Calculated properties

With r²SCAN+rVV10, we obtain for a neutral missing Ru atom in RuRh₃Co₂Al₆ (P4/mmm, no. 123) (48-atom simulation cell, with respect to the elemental phases) (remark: doubtful: it includes the strain energy of another functional's geometry) a defect formation energy of 1.59 eV.